Computed values

When rhombohedral In4Ga3As4Sb3 [R3m, no. 160] (ε_biax = +2% in the (0001) plane) is calculated with SOGGA11, the strain energy E_s is 6.744 meV/atom and the mean in-plane stress (negative in compression) is 1.860 GPa. When monoclinic Zn2HgCdTe4 [Pm, no. 6] ((001) in-plane biaxial strain of +2.4%, no out-of-plane cell relaxation) is calculated with GGA-PBEsol (remark: doubtful: two programs disagree under PBEsol), the strain energy E_s is 10.62 meV/atom. When trigonal AlFeNaH6 [P312, no. 149] (ε_biax = -0.75% in the (0001) plane) is calculated with GGA-PBEsol, the strain energy E_s is 0.765 meV/atom and the mean in-plane stress (negative in compression) is -1.434 GPa. We ran GGA-PBEsol on rhombohedral MoLu6O12 (uniaxial strain ∥ [0001]: -1%) and found that its strain energy E_s is 1.031 meV/atom and its σ_uniaxial (tensile > 0) is -2.379 GPa. We ran MACE-MPA-0 (machine-learned potential) on orthorhombic Ni7PtCoFe3 [Pmmm, no. 47] ((001) in-plane biaxial strain of +1%, no out-of-plane cell relaxation) and found that its strain energy E_s is 3.199 meV/atom and its mean in-plane stress (negative in compression) is 4.276 GPa. When monoclinic FeRuP4 [P2/m, no. 10] ((001) in-plane biaxial strain of +2%, no out-of-plane cell relaxation) is calculated with r²SCAN, the strain energy E_s is 15.71 meV/atom and the mean in-plane stress (negative in compression) is 9.031 GPa. We ran PET-OMat-S (machine-learned potential) on orthorhombic Ru5Mo [Cmmm, no. 65] (ε_biax = -1% in the (001) plane) and found that its strain energy E_s is 3.352 meV/atom and its mean in-plane stress (negative in compression) is -3.866 GPa. When tetragonal Al3Cu8CoTi4 [P4/mmm, no. 123] (ε_biax = +0.8% in the (001) plane) is calculated with PET-OMat-S (machine-learned potential), the strain energy E_s is 0.252 meV/atom and the mean in-plane stress (negative in compression) is 0.377 GPa. When monoclinic AuCl3 [P21/c, no. 14] (ε_biax = +1.5% in the (001) plane) is calculated with PET-MAD-S 1.6+D3(BJ) (machine-learned potential), the strain energy E_s is 0.553 meV/atom and the mean in-plane stress (negative in compression) is 0.225 GPa. When orthorhombic CoRu3NbTa3 [Amm2, no. 38] (shear strain of +3% between the [100] and [001] directions) is calculated with r²SCAN, the strain energy E_s is 2.265 meV/atom and the shear stress τ is 1.615 GPa. We ran MS2 on orthorhombic AlGa3P2As2 [Fmm2, no. 42] (ε_biax = +0.5% in the (100) plane) and found that its strain energy E_s is 0.596 meV/atom and its mean in-plane stress (negative in compression) is 0.875 GPa. When rhombohedral Bi [R-3m] (+2.25% shear strain between [1-100] and [11-20]) is calculated with MACE-MPA-0 (machine-learned potential), the strain energy E_s is 0.777 meV/atom and the shear stress τ is 0.305 GPa. When TiWO5 [Amm2] (-3% biaxial strain in the (010) plane, other dimensions held) is calculated with SevenNet-l3i5 (machine-learned potential), the strain energy E_s is 40.61 meV/atom and the mean in-plane stress (negative in compression) is -17.14 GPa. When trigonal SnSeO [P31, no. 144] (ε_biax = +1% in the (0001) plane) is calculated with MACE-MPA-0+D3(BJ) (machine-learned potential), the strain energy E_s is 0.544 meV/atom and the mean in-plane stress (negative in compression) is 0.350 GPa. When corundum-type Ta2Mg4O9 ((11-20) in-plane biaxial strain of +2%, no out-of-plane cell relaxation) is calculated with GGA-PBEsol, the strain energy E_s is 8.755 meV/atom and the mean in-plane stress (negative in compression) is 6.654 GPa. We ran PET-OMat-S (machine-learned potential) on hexagonal Ba3As2Sb [P-62m, no. 189] (ε_biax = -1.2% in the (10-10) plane) and found that its strain energy E_s is 1.346 meV/atom and its mean in-plane stress (negative in compression) is -0.476 GPa.